{"formula": "amorphous Ti0.9B0.1O1.19N0.51 on GaN", "xc": "r2SCAN meta-GGA", "remark": "a learned potential made the glass", "insulator density [g/cm³]": 3.442, "insulator's optical permittivity": 5.868}